First-principles data

Task: estimate the rev-vdW-DF2 result for CH<sub>3</sub>F on Al/Cu-terminated η2-CuAl(001) (axis setting b < c < a).
Answer: minimum adsorbate–surface F–Al distance 2.12 angstrom, d<sub>max</sub>(C-H) within the adsorbate 1.10 angstrom and C–F bond distance in the adsorbate 1.45 angstrom